First-principles data

r2SCAN+rVV10 run on TaIr3(110) deposited on rhombohedral LaAlO3(10-14) finished: shortest interatomic distance across the interface = 1.93 Å, interfacial dipole shift = 0.250 eV